The recoil ejection of Si from the surface of rearranged form of bare β-Si3N4(0001) (kick along the outward normal to the Si atom, which has 3 Si-N bonds to the surface and lies 0.66 Å below the highest atom, 1.50 nm² cell at 0 K, one trajectory after a recoil of 17.81 eV) was studied in r²SCAN molecular dynamics, where its angle of departure from the surface normal as the recoiling SiN comes clear equals 46 deg, its E_trans,∥(SiN) on clearing the surface equals 1.58 eV, its rotational and vibrational kinetic energy of SiN on leaving the surface equals 2.18 eV, its lattice kinetic energy as the departing SiN clears the slab equals 1.00 eV and its maximum atomic displacement in the slab as the SiN clears the surface equals 0.47 Å.
Within ωB97M-V/C-PCM//B3LYP-D4, the aqueous cleavage of the Si-H bond of SiH-H on an edge of a ten-atom cage cut from silicon and capped with H, as on a (100) face (a cluster model of silicon) by water (helped by H3PO4) (3 further explicit waters, etchant at 1 mol/L, direct path with no adduct) (remark: this method missed its lab check; the change with temperature is unreliable) is found to have a lg(k/s⁻¹) per bond from Eyring theory at 80 °C and c(etchant) = 1 mol/L of -11.7 and a lg(k/s⁻¹) per bond from Eyring theory at 160 °C and c(etchant) = 1 mol/L of -9.1.
a single H₂O (molecular or dissociated into 2 OH) in a-InZnO (In:Zn = 2:1) (Fermi level at the conduction band minimum, against water vapour) was studied in DFT-r2SCAN (remark: a learned potential made the glass; not checked against measurements, and a related check on crystals missed; without dispersion), where its standard deviation over sites beside voids of the formation energy, charge 0, as two hydroxyls equals 0.51 eV and its standard deviation over sites beside voids of the formation energy, charge 0, intact molecule equals 0.30 eV.
Within DFT-r2SCAN, a Be_Al-Ga_Al pair in wurtzite AlN (charge -1) is found to have a Bader effective charge of an individual N atom at a distance of 3.2 Å from the defect center of -2.41 e, a Bader effective charge of an individual Al atom at a distance of 3.7 Å from the defect center of 2.41 e and a mean Bader charge on 2 Al atoms at 4.3 Å from the defect centre of 2.41 e.
Within rev-vdW-DF2, CH2C(O)CHC(C)O adsorbed on the Rh (100) facet is found to have a shortest C-Rh distance (adsorbate C, surface Rh) of 2.03 Å, a shortest O-Rh distance (adsorbate O, surface Rh) of 2.13 Å, a longest C–C bond in the adsorbed species of 1.51 Å and a maximum C-O bond length within the adsorbate of 1.35 Å.
Interstitial nitrogen diffusion in c-BAs (path: the lowest for long-range travel, charge +1) was studied in DFT-r2SCAN (remark: not checked against measurements), where its minimum eigenvalue of ΔPij = Pij(saddle) − ⟨Pij(ground state)⟩, averaged over orientations, P being the elastic dipole tensor (positive for expansion) equals -9.1 eV, its ΔP2 (ΔP1 ≤ ΔP2 ≤ ΔP3), principal values of the saddle-point elastic dipole minus the orientation-averaged ground-state dipole, positive = expansive equals -4.1 eV and its largest principal value of the saddle-point elastic dipole tensor relative to the orientationally averaged ground-state dipole tensor (positive for lattice expansion) equals 9.9 eV.
An O atom (bonded to 4 Zn; 3.11 Å from the defect) at interstitial H (charge +1; as a hydroxyl; nearest metals Zn at 2.2 Å, Zn at 2.5 Å, In at 2.7 Å, In at 2.8 Å and Zn at 2.8 Å) in non-crystalline In-Zn oxide of metal composition In:Zn = 1:3 was studied in LAK on r²SCAN geometries (remark: such values missed their lab check; a learned potential made the glass), where its NQCC C_Q for ¹⁷O equals 1.88 MHz.
An I atom (bonded to Si, and to Ti of the surface; one of 2 alike) of intact adsorbed SiH2I2 on bare anatase TiO2(101) (coverage 0.86 per nm²) was studied in HSE06 ΔSCF on r²SCAN+rVV10 geometries (remark: not checked against measurements; at best metastable, as a reacted form is lower), where its I 3d5/2 binding energy shift relative to I bonded to Si in gas-phase SiH2I2 equals -0.39 eV.